{"formula": "AsGa2In2N3(010)", "sg": "Cm, #8", "case": "3.4 Å thick", "xc": "DFT-PBEsol", "calculated bandgap [eV]": 1.75}
{"formula": "Au3Pd2Sn2(010)", "sg": "C2/m, #12", "case": "8.7 Å thick", "xc": "vdW-DF3-opt2", "calculated bandgap [eV]": 0.00}
{"formula": "Al3Au4GaZr4", "sg": "P-43m, #215", "xc": "DFT-HSE06", "calculated bandgap [eV]": 0.89}
{"formula": "Au2CuSc3", "sg": "P4/mmm, #123", "xc": "r2SCAN+rVV10+SOC", "calculated bandgap [eV]": 0.00}
{"formula": "magnesium cyanamide", "sg": "R-3m, #166", "xc": "HISS", "calculated bandgap [eV]": 5.73}
{"formula": "La3PtRh2Sn3(10-10)", "sg": "P-62m, #189", "case": "6.5 Å thick", "xc": "DFT-HSE06", "calculated bandgap [eV]": 0.00}
{"formula": "Zr4N", "case": "(110) film, about 11 Å thick", "xc": "DFT-HSE06", "calculated bandgap [eV]": 0.00}
{"formula": "CsK2InBr4", "sg": "I4/mmm", "xc": "r2SCAN+rVV10", "calculated bandgap [eV]": 2.77}
{"formula": "BiC4Y8(110)", "sg": "C2/m, #12", "case": "10.4 Å thick", "xc": "MVS", "calculated bandgap [eV]": 0.00}
{"formula": "CsCl-type CaPd", "sg": "Pm-3m", "case": "(110) surface, 12.3 Å film", "xc": "DFT-HSE06", "calculated bandgap [eV]": 0.00}
{"formula": "Ni5Al3", "sg": "Pbam", "case": "(100) surface, 7.4 Å film", "xc": "r2SCAN+rVV10", "calculated bandgap [eV]": 0.00}
{"formula": "Cs2Au4AsP", "sg": "Amm2", "xc": "DFT-HSE06", "calculated bandgap [eV]": 1.65}
{"formula": "Hf2MoPd", "sg": "P4/mmm, #123", "xc": "DFT-PBEsol", "calculated bandgap [eV]": 0.00}
{"formula": "In3Ir2Ti3", "sg": "P-62m, #189", "xc": "DFT-PBEsol", "calculated bandgap [eV]": 0.00}
{"formula": "GeS5Se5Sn4", "sg": "Cm, #8", "case": "two-dimensional crystal, 1L", "xc": "HISS+SOC", "calculated bandgap [eV]": 1.54}
{"formula": "Ag2Au3In(100)", "sg": "Pmmn, #59", "case": "9.6 Å thick", "xc": "r2SCAN+SOC", "calculated bandgap [eV]": 0.00}